Calculated properties

[rev-vdW-DF2] triclinic ordered YSc0.5Al0.25In0.25N2 (P1) (remark: doubtful: it includes the strain energy of another functional's geometry): energy relative to the composition-weighted average of Y2ScInN4 and Y2ScAlN4 in their Cm forms = 3.278 meV atom⁻¹